Computed values

CaCO3 in Ama2 (at 10 GPa) was studied in GGA-PBE, where its theoretical band gap equals 4.26 eV.
Within r²SCAN+D3(BJ), CuO2 in Cmcm (under 20 GPa pressure) (remark: doubtful) is found to have a lattice constant c of 3.849 Å.
HfZrO4 in R-3m (under 6 GPa pressure) was studied in MACE-MPA-0 (machine-learned potential), where its volume equals 10.9 Å³ per atom.
PbZnTe2 in P63mc was studied in GGA-PBE (remark: doubtful: it includes the strain energy of another functional's geometry), where its energy of formation equals -0.34 eV per atom.